First-principles data

V3Se2Te4 (space group P-6m2) / v2-sregTM / net moment 0.3 μB per atom
paramontroseite VO2 / DFT-LDA / net moment 0.3 μB per atom
BiRuCa2O6 (space group C2/m) / HSE06 hybrid DFT / net moment 0.3 μB per atom
Fe2CdO4 (space group Imma) / HSE06 hybrid DFT / net moment 0.0 μB per atom